DFT results

| Crystal | Space group | Method | Lattice energy [kJ/mol] |
|---|---|---|---|
| boron(III) chloride | P6₃/m | r2SCAN+D4 | 36.2 |